Relaxed structures from a DFT study of a Ge vacancy near the interface of HfO2/SiO2 on Si0.75Ge0.25(001) strained to Si

They can include metastable forms and reference structures, such as a clean host or a free molecule. Learned potentials proposed many of the starting structures, and made any amorphous part.

A periodic cell (Ge21H4Hf33O130Si100, charge -2), relaxed in r2SCAN:
288
Lattice="10.8885 0 0 0 10.8885 0 1.0626 -0.3853 38.1647" pbc="T T T"
Si 1.532 1.536 0.135
O 2.868 2.484 0.084
O 1.957 10.857 0.131
O 8.21 8.104 0.158
Si 3.929 3.741 0.272
Si 9.397 9.218 0.287
Si 7.032 7.013 0.442
Si 2.056 7.339 0.441
Si 7.465 1.76 0.513
Si 9.149 3.488 0.524
Si 2.863 9.634 0.929
Ge 5.27 8.3 1.512
Si 5.637 2.722 1.641
Si 2.977 5.495 1.618
Si 0.113 8.013 1.585
Ge 0.111 2.56 1.732
Ge 8.215 5.33 1.708
Si 8.419 10.869 1.688
H 3.59 0.394 2.143
Ge 6.912 9.464 2.946
Si 4.378 1.319 3.047
Ge 1.537 4.102 2.958
Si 9.713 6.661 2.997
Si 1.577 9.297 2.96
Si 4.37 6.699 3.081
Si 9.771 1.17 3.178
Si 6.918 3.995 3.155
Si 8.359 2.6 4.437
Ge 2.913 2.658 4.369
Si 0.168 5.371 4.423
Si 2.911 8.003 4.397
Ge 8.35 8.073 4.356
Si 0.329 10.719 4.412
Si 5.637 10.812 4.433
Si 5.643 5.368 4.528
Si 9.772 9.417 5.736
Si 1.583 1.262 5.802
Si 7 1.253 5.784
Si 4.259 3.999 5.801
Si 9.725 3.986 5.802
Si 1.554 6.694 5.772
Si 7.02 6.734 5.846
Si 4.261 9.423 5.774
Ge 8.401 10.779 7.143
Si 2.955 -0.066 7.169
Si 0.21 2.622 7.172
Ge 5.608 2.602 7.152
Ge 2.902 5.357 7.193
Si 8.399 5.375 7.183
Ge 11.064 8.03 7.158
Si 5.64 8.095 7.188
Si 9.749 1.264 8.545
Ge 6.989 4.016 8.547
Ge 1.559 9.456 8.541
Si 4.292 1.254 8.598
Si 1.547 3.983 8.573
Si 4.309 6.717 8.566
Si 9.724 6.696 8.607
Si 7.021 9.434 8.564
Si 5.699 -0.074 9.942
Si 2.956 2.675 9.923
Si 11.043 10.786 9.924
Ge 8.358 2.602 9.954
Si 11.101 5.347 9.959
Si 5.631 5.367 9.956
Ge 2.959 8.075 9.969
Si 8.366 8.084 9.954
Si 1.559 1.284 11.154
Si 9.702 4.016 11.293
Si 1.562 6.709 11.343
Si 6.986 6.729 11.297
Si 4.377 9.462 11.296
Si 7.003 1.248 11.408
Si 4.314 4.014 11.372
Si 9.7 9.449 11.366
Ge 2.972 0.009 12.53
Ge 11.059 2.56 12.55
Si 2.982 5.442 12.714
Ge 8.339 5.38 12.701
Si 11.103 8.089 12.696
Si 8.344 -0.114 12.807
Si 5.668 2.639 12.775
Ge 5.681 8.094 12.753
Ge 1.565 3.979 13.887
Si 1.651 9.505 13.902
Si 4.296 1.243 14.097
Si 9.772 1.23 14.083
Si 9.748 6.758 14.087
Si 6.987 4.016 14.177
Si 4.237 6.825 14.201
Ge 7.038 9.431 14.35
Si 2.648 2.422 15.24
Si 10.927 5.125 15.234
Si 0.555 0.101 15.317
Si 8.721 2.89 15.33
Si 3.267 8.687 15.379
Si 5.064 10.328 15.412
Si 5.848 5.684 15.454
Si 8.262 7.752 15.628
O 1.578 1.299 15.77
O 9.829 4.017 15.821
O 7.076 6.666 15.914
H 0.81 5.734 16.34
O 3.072 3.241 16.584
O 8.19 2.13 16.684
O 11.2 10.183 16.737
H 5.314 -0.142 16.823
O 5.109 5.357 16.879
O 2.495 8.595 16.867
O 8.913 8.013 17.126
Si 1.29 9.309 17.71
Si 2.613 3.319 18.128
O 6.513 3.54 18.056
Si 7.879 2.678 18.17
O 10.043 5.854 18.172
O 1.091 3.922 18.262
Si 5.327 4.614 18.285
Si 9.798 7.445 18.367
O 11.234 8.189 18.404
O 2.702 1.839 18.748
O 9.253 3.409 18.677
O 3.848 4.154 18.805
Si 10.523 4.44 18.824
O 1.956 10.212 18.882
O 7.438 1.477 19.133
O 5.943 5.551 19.458
Si 2.077 0.716 19.71
O 9.015 7.701 19.796
O 0.582 1.261 20.067
O 6.678 10.049 20.147
Si 7.543 0.523 20.417
O 10.741 4.707 20.395
O 9.143 0.246 20.586
Si 6.392 5.18 20.973
O 2.935 0.557 21.064
Si 10.393 1.027 21.223
O 7.838 4.525 21.243
Si 9.211 7.98 21.385
Hf 6.001 8.792 21.488
O 5.291 4.153 21.614
O 6.391 6.654 21.67
O 10.383 8.945 21.735
O 7.104 1.194 21.808
O 3.26 5.752 21.85
Hf 9.723 4.46 22.002
O 4.139 8.229 22.012
O 10.032 2.414 22.06
O 9.336 6.575 22.247
O 7.873 8.562 22.212
O 2.856 3.143 22.339
O 1.549 7.687 22.327
Si 3.898 4.36 22.376
O 11.026 0.275 22.513
Si 3.018 7.189 22.538
O 5.414 10.268 22.739
Hf 3.159 1.046 22.98
O 11.293 4.817 23.314
Hf 0.695 9.238 23.289
Hf 7.589 6.65 23.498
O 2.584 9.952 23.452
Hf 6.603 0.854 23.7
O 4.943 1.975 23.713
O 1.578 1.821 23.902
O 3.851 4.59 24.036
O 6.464 5.029 23.984
Hf 10.433 1.549 24.133
O 8.858 4.884 24.121
O 8.413 2.007 24.164
O 3.358 7.219 24.211
O 5.883 7.64 24.18
Hf 4.437 9.218 24.298
Hf 1.844 3.83 24.352
O 11.465 7.847 24.829
Hf 10.436 6.051 24.897
O 8.737 7.484 24.938
O 10.636 10.613 24.905
O 6.203 10.17 25.071
O 3.707 0.371 25.185
Hf 7.493 3.625 25.171
Hf 5.036 5.953 25.152
O 10.995 3.094 25.427
O 1.385 5.505 25.63
O 6.581 1.702 25.701
Hf 4.523 2.24 25.833
O 2.697 3.045 26.097
O 5.588 4.051 26.108
Hf 2.153 7.344 26.193
O 3.71 8.797 26.197
O 6.697 6.324 26.468
O 3.762 6.058 26.687
O 8.587 9.822 26.685
O 9.803 6.048 26.771
Hf 6.778 -0.192 26.931
Hf 8.302 7.642 26.933
O 1.442 0.812 27.01
O 1.274 9.155 27.031
Hf 3.017 10.521 27.044
Hf 10.508 10.451 26.96
O 8 3.808 27.054
O 9.918 1.491 27.197
Hf 0.942 2.755 27.339
O 4.707 0.941 27.491
O 6.509 8.836 27.701
Hf 6.51 4.971 28.039
O 1.943 6.948 28.249
O 9.974 8.006 28.178
O 7.272 1.196 28.346
O 10.386 3.97 28.356
Hf 8.876 2.549 28.528
O 2.23 3.855 28.507
O 4.892 3.773 28.644
Hf 3.39 5.517 28.69
O 8.025 6.23 28.691
Hf 9.957 5.91 28.913
O 5.237 6.448 29.01
O 2.743 9.792 29.02
O 10.612 10.385 29.041
Hf 0.828 8.563 29.152
Hf 5.597 1.962 29.33
O 0.915 1.929 29.494
O 7.298 3.531 29.548
Hf 5.792 8.374 29.525
O 5.431 10.545 29.777
O 3.734 1.584 30.025
O 11.06 6.991 30.285
O 9.276 1.946 30.428
Hf 2.343 3.027 30.383
O 7.411 8.249 30.505
O 2.905 5.162 30.578
Hf 3.63 10.441 30.631
Hf 10.893 0.548 30.738
O 9.538 4.745 30.875
O 4.399 8.531 30.986
O 0.883 9.417 31.063
O 5.836 2.591 31.382
Hf 7.921 3.304 31.548
O 1.95 0.938 31.704
O 1.031 3.739 31.831
Si 10.559 4.573 32.108
Si 7.719 8.457 32.076
O 7.063 4.995 32.21
O 3.479 3.431 32.266
Hf 11.166 7.93 32.337
O 9.877 0.161 32.433
O 2.387 7.26 32.397
O 9.171 7.896 32.375
O 7.461 10.009 32.42
Si 4.832 2.663 32.671
Hf 2.504 5.242 32.678
O 7.781 1.751 32.759
O 11.23 5.86 32.812
O 3.202 9.906 32.768
O 6.491 7.655 32.877
O 4.269 1.164 33.001
Hf 4.071 8.024 33.039
Si 8.394 0.298 33.061
Si 2.748 0.539 33.091
O 4.721 6.012 33.079
O 9.677 3.668 33.174
Si 6.369 6.002 33.232
O 5.441 3.363 34.012
O 11.182 8.746 34.139
O 1.884 0.846 34.377
O 2.553 5.372 34.64
O 7.171 5.909 34.641
O 8.236 0.083 34.673
Si 9.923 3.482 34.838
O 3.428 7.852 34.893
O 11.485 2.995 35.064
O 8.77 2.509 35.372
O 3.45 2.58 35.407
O 9.585 4.936 35.421
O 9.271 7.472 35.427
Si 1.899 2.049 35.481
Si 5.083 2.799 35.529
O 6.172 1.571 35.625
Si 8.451 6.093 35.645
Si 2.552 6.67 35.623
Si 10.761 8.152 35.585
Si 7.784 1.246 35.705
O 11.885 7.033 35.918
O 5.352 3.722 36.836
O 1.705 1.425 36.934
O 10.77 9.186 36.855
O 7.796 5.989 37.114
O 3.193 6.351 37.063
O 8.106 0.77 37.196
H 10.652 3.499 37.331

A periodic cell (Ge21H4Hf33O130Si100, charge +1, net moment 1 μB), relaxed in r2SCAN:
288
Lattice="10.8885 0 0 0 10.8885 0 1.0626 -0.3853 38.1647" pbc="T T T"
Si 1.416 1.69 0.07
O 2.872 2.444 0.111
Si 4.003 3.632 0.249
O 8.238 8.127 0.151
Si 9.417 9.244 0.228
Si 7.07 7.035 0.394
Si 7.521 1.756 0.456
Si 9.139 3.548 0.481
Si 1.705 6.704 0.503
Si 3.996 10.269 1.424
Si 5.709 2.662 1.632
Si 0.084 7.994 1.57
Si 8.484 -0.009 1.661
Ge 0.065 2.63 1.74
Si 3.064 5.29 1.683
Ge 8.187 5.348 1.709
Ge 5.444 8.262 1.682
O 2.457 9.83 1.793
Si 4.504 1.146 2.952
Ge 1.565 3.99 3.045
Si 9.746 6.577 3.016
Si 1.521 9.213 3.011
Ge 7.084 9.472 3.039
Si 6.925 3.978 3.148
Si 4.332 6.697 3.116
Si 9.786 1.184 3.178
Ge 2.987 2.475 4.318
Si 8.374 2.598 4.443
Ge 8.443 8.007 4.408
Si 0.303 10.703 4.428
Si 0.222 5.325 4.458
Si 5.649 5.337 4.515
Si 2.918 8 4.462
Si 5.744 10.794 4.486
Si 1.615 1.198 5.811
Si 7.065 1.253 5.833
Si 4.279 3.919 5.759
Si 9.751 3.952 5.817
Si 1.567 6.666 5.815
Si 7.04 6.689 5.849
Si 4.322 9.412 5.796
Si 9.805 9.383 5.786
Si 0.249 2.588 7.173
Ge 5.65 2.593 7.169
Ge 2.939 5.293 7.175
Si 8.425 5.343 7.194
Ge 0.214 8.011 7.206
Si 5.683 8.062 7.198
Si 2.996 10.787 7.19
Ge 8.439 10.756 7.178
Si 4.322 1.244 8.602
Si 9.795 1.238 8.566
Si 1.571 3.956 8.578
Ge 7.024 3.995 8.572
Si 4.342 6.67 8.556
Si 9.739 6.674 8.623
Ge 1.606 9.431 8.572
Si 7.049 9.408 8.579
Si 5.728 -0.092 9.944
Si 2.982 2.66 9.931
Si 11.087 10.761 9.948
Ge 8.395 2.575 9.967
Si 5.664 5.346 9.972
Si 11.123 5.322 9.963
Ge 3 8.038 9.973
Si 8.39 8.063 9.972
Si 1.594 1.269 11.17
Si 9.73 3.994 11.305
Si 1.589 6.684 11.342
Si 7.013 6.712 11.314
Si 4.409 9.441 11.298
Si 7.033 1.225 11.414
Si 4.341 3.994 11.382
Si 9.729 9.425 11.378
Ge 3.005 -0.014 12.539
Ge 11.087 2.543 12.564
Si 3.01 5.423 12.72
Ge 8.367 5.362 12.715
Si 11.134 8.066 12.702
Si 5.698 2.618 12.784
Ge 5.713 8.082 12.766
Si 8.37 10.754 12.818
Ge 1.59 3.967 13.894
Si 1.676 9.487 13.902
Si 4.325 1.225 14.106
Si 9.793 1.216 14.088
Si 9.775 6.744 14.095
Si 7.01 4 14.184
Si 4.259 6.816 14.201
Ge 7.061 9.418 14.363
Si 2.673 2.411 15.248
Si 10.956 5.113 15.248
Si 0.576 0.081 15.318
Si 8.741 2.874 15.342
Si 3.287 8.674 15.389
Si 5.09 10.314 15.43
Si 5.864 5.67 15.461
Si 8.285 7.739 15.637
O 1.604 1.279 15.75
O 9.854 4.003 15.809
O 7.102 6.647 15.894
H 0.846 5.723 16.345
O 3.085 3.24 16.579
O 8.206 2.116 16.683
O 11.217 10.159 16.723
H 5.345 -0.149 16.836
O 5.113 5.359 16.872
O 2.511 8.577 16.863
O 8.929 8.013 17.122
Si 1.304 9.292 17.712
O 6.521 3.541 18.023
Si 2.619 3.32 18.128
O 10.048 5.848 18.149
Si 7.885 2.679 18.169
O 1.098 3.923 18.245
Si 5.336 4.611 18.281
Si 9.81 7.437 18.37
O 11.249 8.174 18.399
O 2.704 1.835 18.731
O 9.259 3.411 18.666
O 3.857 4.152 18.798
Si 10.531 4.44 18.816
O 1.97 10.208 18.867
O 7.436 1.483 19.129
O 5.958 5.548 19.445
Si 2.074 0.714 19.692
O 9.024 7.698 19.791
O 0.576 1.255 20.041
O 6.672 10.062 20.146
Si 7.537 0.536 20.419
O 10.749 4.717 20.382
O 9.134 0.258 20.597
O 2.931 0.556 21.047
Si 6.394 5.187 20.966
Si 10.397 1.034 21.21
O 7.841 4.539 21.242
Si 9.215 7.99 21.381
Hf 6.002 8.802 21.482
O 5.293 4.159 21.604
O 6.385 6.665 21.659
O 10.38 8.964 21.728
O 7.086 1.215 21.804
O 3.264 5.766 21.834
O 10.04 2.423 22.049
Hf 9.727 4.471 21.987
O 4.145 8.245 22.044
O 9.344 6.587 22.246
O 7.871 8.568 22.204
O 2.855 3.153 22.325
O 1.55 7.7 22.32
Si 3.898 4.371 22.358
O 11.052 0.293 22.497
Si 3.017 7.194 22.534
O 5.4 10.291 22.736
Hf 3.148 1.049 22.95
O 11.296 4.832 23.303
Hf 0.697 9.249 23.277
Hf 7.588 6.652 23.483
O 2.586 9.966 23.457
Hf 6.582 0.871 23.689
O 4.909 1.982 23.727
O 1.594 1.835 23.899
O 3.848 4.603 24.019
O 6.468 5.033 23.983
Hf 10.439 1.564 24.11
O 8.863 4.887 24.111
O 8.412 2.009 24.16
O 3.352 7.22 24.212
O 5.883 7.64 24.179
Hf 1.843 3.851 24.333
Hf 4.443 9.212 24.28
O 11.465 7.859 24.823
Hf 10.436 6.064 24.88
O 8.731 7.486 24.93
O 10.633 10.63 24.89
Hf 5.035 5.954 25.142
O 6.214 10.179 25.055
O 3.712 0.379 25.202
Hf 7.508 3.635 25.163
O 11.001 3.101 25.415
O 1.382 5.511 25.623
O 6.581 1.707 25.698
Hf 4.54 2.248 25.854
O 2.715 3.049 26.072
O 5.592 4.049 26.1
Hf 2.155 7.35 26.173
O 3.712 8.809 26.184
O 6.691 6.331 26.474
O 3.763 6.059 26.683
O 8.603 9.814 26.674
O 9.795 6.05 26.756
Hf 6.825 -0.189 26.907
Hf 8.304 7.632 26.921
Hf 10.523 10.465 26.938
O 1.448 0.82 27.003
O 1.281 9.164 27.022
Hf 3.017 10.525 27.036
O 7.998 3.812 27.055
O 9.92 1.497 27.192
Hf 0.945 2.766 27.317
O 4.678 0.961 27.501
O 6.49 8.87 27.7
Hf 6.509 4.977 28.036
O 1.936 6.948 28.238
O 9.982 7.999 28.172
O 7.261 1.196 28.342
O 10.391 3.971 28.345
Hf 8.876 2.557 28.516
O 2.236 3.858 28.498
O 4.897 3.753 28.627
Hf 3.384 5.529 28.673
O 8.03 6.226 28.685
Hf 9.963 5.916 28.895
O 5.228 6.456 29.012
O 2.765 9.782 29.008
O 10.617 10.387 29.029
Hf 0.836 8.57 29.131
Hf 5.594 1.957 29.34
O 0.923 1.932 29.492
O 7.294 3.529 29.548
Hf 5.776 8.389 29.52
O 5.409 10.551 29.796
O 3.732 1.588 30.054
O 11.063 7.009 30.289
O 9.279 1.957 30.425
Hf 2.342 3.034 30.372
O 7.401 8.254 30.491
O 2.899 5.179 30.579
Hf 3.605 10.442 30.638
Hf 10.892 0.557 30.717
O 9.536 4.766 30.848
O 4.398 8.54 31.019
O 0.923 9.429 31.045
O 5.84 2.591 31.388
Hf 7.921 3.314 31.532
O 1.947 0.945 31.722
O 1.028 3.755 31.822
Si 10.558 4.599 32.075
Si 7.71 8.474 32.057
O 7.059 5.008 32.204
O 3.477 3.447 32.276
Hf 11.159 7.942 32.289
O 9.881 0.145 32.415
O 2.387 7.282 32.429
O 9.165 7.924 32.378
O 7.446 10.026 32.405
Si 4.831 2.675 32.665
Hf 2.502 5.259 32.65
O 7.799 1.767 32.767
O 11.229 5.877 32.801
O 3.2 9.92 32.817
O 6.484 7.671 32.869
Si 8.4 0.302 33.032
O 4.265 1.19 33.041
Hf 4.072 8.046 33.045
Si 2.745 0.558 33.105
O 9.648 3.711 33.141
O 4.709 6.027 33.084
Si 6.357 6.02 33.208
O 5.459 3.383 34.004
O 11.217 8.733 34.127
O 1.887 0.893 34.4
O 7.149 5.938 34.635
O 8.258 0.082 34.654
O 2.54 5.362 34.654
Si 9.907 3.524 34.783
O 11.487 3.096 34.975
O 3.46 7.834 34.959
Si 1.889 2.162 35.413
O 8.802 2.521 35.371
O 3.466 2.621 35.42
O 9.558 4.959 35.417
O 9.275 7.499 35.444
Si 5.104 2.805 35.498
O 6.194 1.582 35.622
Si 8.436 6.124 35.608
Si 2.539 6.666 35.599
Si 10.775 8.157 35.551
Si 7.809 1.255 35.662
O 1.001 7.045 35.974
O 5.376 3.695 36.848
O 10.8 9.214 36.826
O 1.599 1.683 36.911
O 7.778 6.033 37.097
O 3.136 6.292 37.115
O 8.135 0.77 37.165
H 10.695 3.602 37.325
H 2.73 -0.142 38.15

A periodic cell (Ge21H4Hf33O130Si100), relaxed in r2SCAN:
288
Lattice="10.8885 0 0 0 10.8885 0 1.0626 -0.3853 38.1647" pbc="T T T"
O 2.499 8.701 -0.003
O 2.94 2.517 0.149
O 8.17 8.189 0.145
Si 1.731 1.416 0.242
Si 4.003 3.776 0.249
Si 9.396 9.26 0.229
Si 1.898 7.183 0.323
Si 7.001 7.093 0.379
Si 7.501 1.799 0.488
Si 9.172 3.545 0.49
Si 2.851 9.994 0.989
Ge 5.284 8.451 1.532
Si 5.695 2.788 1.627
Si 3.037 5.538 1.574
Si 0.092 8.062 1.56
Si 8.472 0.047 1.662
Ge 0.147 2.598 1.708
Ge 8.212 5.407 1.699
H 3.533 0.566 2.197
Ge 1.546 4.181 2.921
Si 1.52 9.435 2.918
Ge 6.939 9.59 2.941
Si 9.697 6.742 2.996
Si 4.41 1.447 3.065
Si 4.326 6.828 3.054
Si 9.761 1.273 3.175
Si 6.916 4.09 3.153
Si 5.644 0.019 4.441
Si 8.347 2.699 4.434
Ge 2.913 2.768 4.365
Si 0.162 5.445 4.399
Si 2.871 8.134 4.368
Ge 8.339 8.155 4.355
Si 0.294 10.823 4.417
Si 5.633 5.494 4.49
Si 1.531 6.794 5.742
Si 9.752 9.507 5.735
Si 1.583 1.354 5.787
Si 6.999 1.357 5.788
Si 4.259 4.121 5.783
Si 9.722 4.07 5.79
Si 7.011 6.823 5.838
Si 4.25 9.515 5.761
Ge 8.384 -0.018 7.141
Ge 5.606 2.713 7.143
Ge 11.047 8.115 7.149
Si 2.952 0.025 7.159
Si 0.203 2.707 7.16
Ge 2.889 5.464 7.17
Si 8.393 5.459 7.171
Si 5.628 8.182 7.175
Si 9.738 1.353 8.539
Ge 6.987 4.109 8.546
Ge 1.549 9.544 8.525
Si 4.283 1.357 8.578
Si 1.534 4.081 8.552
Si 4.295 6.807 8.555
Si 9.708 6.784 8.598
Si 7.005 9.521 8.553
Si 5.686 0.017 9.925
Si 11.034 -0.021 9.915
Si 2.941 2.772 9.903
Si 11.084 5.431 9.947
Si 5.618 5.456 9.949
Si 8.347 8.168 9.944
Ge 8.349 2.686 9.95
Ge 2.943 8.166 9.957
Si 1.549 1.374 11.137
Si 9.693 4.098 11.287
Si 1.548 6.791 11.328
Si 6.974 6.814 11.292
Si 4.365 9.55 11.283
Si 6.991 1.328 11.397
Si 4.299 4.096 11.36
Si 9.685 9.527 11.354
Ge 2.955 0.09 12.514
Ge 11.048 2.64 12.545
Si 2.966 5.518 12.704
Ge 8.324 5.459 12.697
Ge 5.67 8.177 12.749
Si 11.085 8.164 12.685
Si 8.327 -0.039 12.8
Si 5.652 2.716 12.766
Ge 1.553 4.055 13.886
Si 1.637 9.579 13.879
Si 4.281 1.315 14.083
Si 9.759 1.303 14.068
Si 9.734 6.833 14.083
Si 6.975 4.086 14.166
Si 4.226 6.895 14.187
Ge 7.024 9.508 14.351
Si 2.632 2.488 15.234
Si 10.91 5.195 15.236
Si 0.537 0.161 15.303
Si 8.703 2.952 15.325
Si 3.248 8.752 15.359
Si 5.045 10.4 15.407
Si 5.829 5.743 15.451
Si 8.243 7.818 15.629
O 1.56 1.361 15.747
O 9.809 4.085 15.805
O 7.053 6.735 15.892
H 0.793 5.804 16.34
O 3.061 3.292 16.579
O 8.169 2.178 16.664
O 11.178 10.23 16.71
H 5.285 -0.059 16.816
O 2.464 8.633 16.83
O 5.103 5.398 16.872
O 8.89 8.06 17.126
Si 1.265 9.347 17.684
O 6.477 3.549 18.048
Si 2.591 3.365 18.124
Si 7.856 2.706 18.161
O 1.067 3.962 18.236
O 10.024 5.892 18.162
Si 5.31 4.643 18.277
Si 9.778 7.482 18.363
O 11.21 8.233 18.383
O 2.681 1.885 18.742
O 9.227 3.448 18.656
O 3.825 4.202 18.797
Si 10.501 4.474 18.809
O 1.949 10.25 18.841
O 7.441 1.491 19.119
O 5.942 5.571 19.448
Si 2.059 0.744 19.683
O 8.997 7.726 19.793
O 0.559 1.27 20.047
O 6.663 10.063 20.139
Si 7.526 0.54 20.409
O 10.727 4.724 20.381
O 9.121 0.251 20.599
O 2.92 0.559 21.033
Si 6.385 5.181 20.96
Si 10.385 1.026 21.213
O 7.83 4.524 21.23
Si 9.194 7.983 21.386
Hf 5.997 8.791 21.469
O 5.284 4.148 21.592
O 6.383 6.653 21.667
O 10.365 8.945 21.742
O 7.068 1.209 21.798
O 3.251 5.747 21.82
Hf 9.714 4.456 21.987
O 4.146 8.221 22.042
O 10.027 2.41 22.059
O 9.32 6.572 22.239
O 7.854 8.565 22.214
O 2.85 3.132 22.321
Si 3.888 4.355 22.347
O 1.547 7.686 22.308
O 11.04 0.273 22.493
Si 3.01 7.174 22.528
O 5.389 10.269 22.73
Hf 3.144 1.024 22.942
O 11.29 4.807 23.302
Hf 0.69 9.225 23.281
O 2.581 9.944 23.445
Hf 7.579 6.629 23.491
Hf 6.575 0.843 23.686
O 4.9 1.951 23.734
O 1.588 1.805 23.89
O 3.839 4.589 24.006
O 6.467 5 23.974
Hf 10.433 1.532 24.115
O 8.858 4.857 24.108
O 8.406 1.973 24.16
O 3.344 7.196 24.203
O 5.877 7.607 24.197
Hf 1.843 3.82 24.328
Hf 4.436 9.184 24.279
O 11.461 7.819 24.816
Hf 10.429 6.024 24.89
O 8.73 7.445 24.942
O 10.633 10.592 24.887
O 6.218 10.141 25.043
Hf 5.036 5.914 25.14
O 3.713 0.33 25.206
Hf 7.501 3.598 25.166
O 10.998 3.067 25.413
O 1.379 5.472 25.623
O 6.578 1.664 25.696
Hf 4.539 2.193 25.869
O 2.714 3.004 26.055
O 5.586 4.003 26.085
Hf 2.154 7.308 26.168
O 3.713 8.765 26.183
O 6.701 6.263 26.475
O 3.759 6.016 26.667
O 8.602 9.762 26.676
O 9.79 5.99 26.766
Hf 6.818 -0.25 26.906
Hf 8.3 7.578 26.935
Hf 10.521 10.414 26.942
O 1.452 0.77 26.999
O 1.277 9.111 27.021
O 7.996 3.75 27.058
Hf 3.016 10.469 27.051
O 9.922 1.447 27.182
Hf 0.939 2.71 27.314
O 4.688 0.886 27.5
O 6.494 8.806 27.697
Hf 6.51 4.909 28.044
O 1.943 6.897 28.229
O 9.971 7.936 28.179
O 7.266 1.13 28.336
O 10.387 3.909 28.358
Hf 8.877 2.488 28.527
O 2.24 3.786 28.477
O 4.906 3.668 28.609
Hf 3.379 5.465 28.655
O 8.021 6.165 28.705
Hf 9.954 5.848 28.91
O 5.227 6.382 29.001
O 2.76 9.722 29.014
O 10.616 10.327 29.024
Hf 0.828 8.503 29.135
Hf 5.601 1.88 29.353
O 0.916 1.866 29.495
Hf 5.778 8.32 29.528
O 7.299 3.461 29.555
O 5.417 10.482 29.796
O 3.731 1.51 30.039
O 11.065 6.928 30.274
O 9.271 1.869 30.424
Hf 2.35 2.963 30.36
O 2.9 5.103 30.541
O 7.396 8.209 30.508
Hf 3.614 10.366 30.65
Hf 10.895 0.482 30.733
O 9.541 4.652 30.909
O 4.402 8.465 31.009
O 0.903 9.354 31.042
O 5.853 2.491 31.393
Hf 7.931 3.231 31.546
O 1.947 0.861 31.727
O 1.056 3.678 31.825
Si 10.577 4.494 32.131
Si 7.715 8.4 32.08
O 3.504 3.375 32.226
O 7.061 4.916 32.205
Hf 11.164 7.863 32.305
O 9.884 0.086 32.43
O 2.393 7.204 32.396
O 9.171 7.834 32.359
O 7.463 9.947 32.456
Hf 2.518 5.179 32.626
Si 4.833 2.592 32.667
O 7.812 1.699 32.788
O 11.237 5.806 32.794
O 3.208 9.835 32.807
O 6.495 7.583 32.881
O 4.257 1.109 33.031
Si 8.411 0.236 33.075
Si 2.743 0.469 33.114
O 4.721 5.939 33.078
Hf 4.065 7.954 33.068
O 9.757 3.584 33.236
Si 6.37 5.93 33.22
O 5.432 3.303 34.01
O 11.19 8.707 34.103
O 1.899 0.766 34.419
O 2.478 5.229 34.593
O 7.188 5.826 34.626
O 8.265 0.038 34.697
Si 9.967 3.414 34.897
O 3.424 7.676 34.927
O 11.497 2.856 35.236
O 8.776 2.476 35.419
O 9.265 7.436 35.402
O 3.468 2.51 35.473
Si 5.097 2.751 35.526
O 9.609 4.883 35.461
Si 10.756 8.116 35.535
O 6.181 1.522 35.642
Si 1.944 1.914 35.572
Si 8.466 6.045 35.616
Si 2.482 6.509 35.581
Si 7.794 1.206 35.71
O 11.844 6.972 35.89
O 5.394 3.71 36.811
O 10.784 9.171 36.801
O 1.899 1.163 37.005
O 2.991 6.034 37.05
O 7.79 6.008 37.093
O 8.1 0.75 37.22
H 10.701 3.61 37.332
